DFT results

Task: estimate the PBE result for ordered Zr0.5Ti0.5As (space group P3m1) (32% unlike-species pairs, P3m1 ordering) (remark: doubtful: it includes the strain energy of another functional's geometry).
Answer: energy difference ΔE with respect to the P-6m2 arrangement having 27% dissimilar-atom pairs 1.206 meV per atom